When Al on Ti's site in a stack of amorphous HfO2 and amorphous SiO2 between TiN(001) electrodes with 1.7 more O per nm² (in the electrode's outer plane at interface 1 (with the amorphous HfO2), at a site bonded to 5 N + 1 O, 8.6×10¹³ per cm²) is calculated with LAK (remark: one site in one model), the Bader charge of the Al atom is 2.56 e.